First-principles data

| formula | symmetry | method | energy relative to the Amm2 order with 33% unlike pairs [meV/atom] |
|---|---|---|---|
| orthorhombic Zr3Pd3Al2Ga | No. 40 | PBEsol | 2.186 |